r2SCAN+rVV10 predicts that In₂Te₄S (space group P-1, triclinic) has an enthalpy of formation of -0.36 eV per atom.
r²SCAN gives Zr₄MoGe₃ (space group P-31m, trigonal) a cell volume per atom of 18.8 Å³/atom.
HSE06 predicts that YRhB₂O₆ (space group C2/c, monoclinic) has a calculated VBM–CBM gap of 3.84 eV.
r²SCAN predicts that AgZn₄Pd₂AuO₈ (space group Pmmm, orthorhombic) (temperature: 300) has a maximum directional lattice thermal conductivity at 300 K from the Boltzmann transport equation with r2SCAN of 21.00 W m-1 K-1, a mean κ_lat at 300 K with no phonon–isotope scattering (r2SCAN phonon BTE) of 12.47 W m-1 K-1, a four-phonon contribution to the total scattering rate of heat-carrying phonons at 300 K (BTE, r2SCAN) of 9.2 %, a thermal-conductivity-weighted median phonon mean free path at 300 K from r2SCAN BTE calculations of 28.2 nm, a lattice thermal conductivity along the a axis at 300 K from the Boltzmann transport equation with r2SCAN of 21.00 W m-1 K-1 and a b-axis κl at T = 300 K obtained by solving the BTE with the r²SCAN functional of 8.41 W m-1 K-1.